| Compound | Symmetry | Case | Functional | Remark | Computed bandgap energy [eV] | experimental value |
|---|---|---|---|---|---|---|
| C2H6Mg | P21/c | - | HSE06+D3(BJ) | - | 4.9 | - |
| PuO | R-3m | +1.6% uniaxial strain along [1-100] | hybrid DFT (HSE06) | doubtful: the cells may be in different spin or electronic states, so their differences needn't come from the stated change | 0.0 | - |
| D022 ZrAl3 | I4/mmm | - | LDA (VWN) | - | 0.0 | ZrAl3 (tetragonal, I4/mmm): band gap = 0 eV (a metal, no gap) |
| LuWO4 | Cmmm | on the lattice of ScWO4 | r2SCAN-L | - | 0.0 | - |